hybrid DFT (HSE06) gives Lu replacing Sc (Lu<sub>Sc</sub>) (14-fold site) in Mg<sub>5</sub>Sc<sub>3</sub> in Cmmm (1 of 12 replaced) an electronic DOS in a window of about ±0.4 eV centered on the Fermi energy of 0.617 states/eV per atom.
DFT (r2SCAN) gives RuNi<sub>2</sub>Cu<sub>2</sub>(10-11) in R-3m (d<sub>slab</sub> = 8.8 Å) a mean nearest-neighbor separation of 2.451 angstrom, a distance between the top and bottom atomic planes of the slab of 8.073 angstrom and a smallest interatomic separation of 2.430 angstrom.
hybrid DFT (HSE06) predicts that Hf substituting for Zr in Zr2CuAl5 in Pbam (1 in 8) has an electronic DOS in a window of about ±0.4 eV centered on the Fermi energy of 0.213 states/eV per atom.
HSE06+D3(BJ) predicts that a sheet of TaWS3Se in Cm (2 layers) has an electronic DOS in a window of about ±0.2 eV centered on the Fermi energy of 0.314 states/eV per atom.